DFT results

Compound  Case  Theory  Remark  q_IAO(C) in the ground state [e]
SiO₂ on the (0001) and (000-1) surfaces of 4H-SiC  C atom (bonded to 1 H at 1.08 Å and 3 Si at 1.86 to 1.88 Å; bonded to the added H; 3.9 Å into the 4H-SiC from the interface at the Si face (0001) of 4H-SiC) (the higher in binding energy of 2 such) at a Si vacancy with added 4 H (charge 0; 3.2 Å into the 4H-SiC from the interface at the Si face (0001) of 4H-SiC) in a stack  HSE06  one small model of the interface  -0.98